First-principles data

Mg₂PdAg₅ (space group Pbam) | r2SCAN meta-GGA | ε_2^inter(3 eV): 7.2 | ε_2^inter(5 eV): 3.9
Rh₃In₂Ga (space group Cmmm) | r2SCAN meta-GGA | ε_2^inter(0.5 eV): 26 | ε_2^inter(0.75 eV): 21 | ε_2^inter(1 eV): 20 | ε_2^inter(1.25 eV): 18 | ε_2^inter(1.5 eV): 17 | ε_2^inter(2 eV): 15
Y3Pd7As4 (space group C2/m) | r2SCAN meta-GGA | ε_2^inter(3 eV): 13 | ε_2^inter(5 eV): 7.2
Pd5AuH4 (space group C2/m) | r2SCAN meta-GGA | ε_2^inter(0.5 eV): 36 | ε_2^inter(0.75 eV): 35 | ε_2^inter(1 eV): 33 | ε_2^inter(1.25 eV): 29 | ε_2^inter(1.5 eV): 22 | ε_2^inter(2 eV): 16
V₂WRu₉ (space group R3m) | r2SCAN meta-GGA | ε_2^inter(0.5 eV): 167 | ε_2^inter(0.75 eV): 102 | ε_2^inter(1 eV): 77 | ε_2^inter(1.25 eV): 59 | ε_2^inter(1.5 eV): 51 | ε_2^inter(2 eV): 46
MgAgSn (space group I4/mmm) | r2SCAN meta-GGA | ε_2^inter(0.5 eV): 133 | ε_2^inter(0.75 eV): 75 | ε_2^inter(1 eV): 35 | ε_2^inter(1.25 eV): 23 | ε_2^inter(1.5 eV): 16 | ε_2^inter(2 eV): 9.0
Zr₇Co₂Au₂ (space group Imm2) | r2SCAN meta-GGA | ε_2^inter(0.5 eV): 107 | ε_2^inter(0.75 eV): 57 | ε_2^inter(1 eV): 42 | ε_2^inter(1.25 eV): 37 | ε_2^inter(1.5 eV): 29 | ε_2^inter(2 eV): 19
Mg₃Rh₃Ge (space group R3̄m) | r2SCAN meta-GGA | ε_2^inter(3 eV): 8.7 | ε_2^inter(5 eV): 8.4